First-principles data

Task: estimate the r2SCAN+rVV10 result for Fr₃C₈ (R3̄m, #166).
Answer: density 3.82 g/cm³, energy above competing phases 14 meV/atom and states at Fermi level 0.42 per eV per atom